{"compound": "Fe3 Li1 O12 Sr4", "space_group": "Im-3m", "system": "neutral native oxygen interstitial (O_i), 40-atom simulation cell", "method": "PBEsol", "density of states N(E) averaged over approximately E_F ± 0.4 eV [states/eV per atom]": 0.207, "spin polarization around the Fermi energy [%]": 0.92, "largest local magnetic moment (spin contribution) [μB]": 2.484}
{"compound": "Hf2 Ir5 Pt1", "space_group": "Pbam", "system": "neutral iridium-site vacancy (V_Ir) (site 1 of 3), 32-atom simulation cell", "method": "r²SCAN", "density of states N(E) averaged over approximately E_F ± 0.4 eV [states/eV per atom]": 0.632}